First-principles data

1. MnPd3SiGe (Pnma, no. 62): GGA-PBE lattice parameter a 6.807 angstrom, lattice parameter b 3.162 angstrom, lattice constant c 16.36 angstrom
2. Ti2Ta2NbVC6 (Amm2, no. 38): r²SCAN lattice parameter a 4.381 angstrom, lattice parameter b 4.397 angstrom, lattice constant c 13.14 angstrom, crystallographic density D_x 8.835 g cm⁻³, ⟨d_NN⟩ 2.143 angstrom, min. Ta–1NN distance 2.167 angstrom
3. ZrNiGe2 (Pmn21), +0.5% biaxial strain in the (001) plane: GGA-PBE lattice parameter a 3.968 angstrom, lattice parameter b 6.124 angstrom, lattice constant c 5.485 angstrom, crystallographic density D_x 7.355 g cm⁻³, ⟨d_NN⟩ 2.510 angstrom, min. Ni–1NN distance 2.439 angstrom
4. LuNiGe (Pnma, no. 62): GGA-PBE lattice parameter a 6.743 angstrom, lattice parameter b 4.176 angstrom, lattice constant c 7.198 angstrom
5. Nb2CN (R-3m, no. 166), -1% (10-10) biaxial strain: GGA-PBEsol lattice parameter a 3.134 angstrom, lattice constant c 15.19 angstrom, crystallographic density D_x 8.237 g cm⁻³, ⟨d_NN⟩ 2.175 angstrom, min. C–1NN distance 2.152 angstrom, largest C–ligand distance in the first coordination shell 2.163 angstrom
6. antifluorite K2Te: GGA-PBE lattice parameter a 8.237 angstrom, crystallographic density D_x 2.446 g cm⁻³, ⟨d_NN⟩ 3.567 angstrom; vs experiment: a = 8.152 Å (antifluorite), density = 2.52 g/cm³ (fluorite, pycnometric)
7. Li2HfWO6 (C2, no. 5), uniaxially strained by -1.6% along [001]: GGA-PBE lattice parameter a 5.117 angstrom, lattice parameter b 9.789 angstrom, lattice constant c 5.048 angstrom, crystallographic density D_x 6.332 g cm⁻³, ⟨d_NN⟩ 1.975 angstrom, min. O–1NN distance 1.921 angstrom
8. MgZnO2 (Cm): GGA-PBE lattice parameter a 11.86 angstrom, lattice parameter b 3.301 angstrom, lattice constant c 5.673 angstrom, crystallographic density D_x 4.126 g cm⁻³, ⟨d_NN⟩ 1.988 angstrom, lattice angle β of the conventional cell 118.1 degrees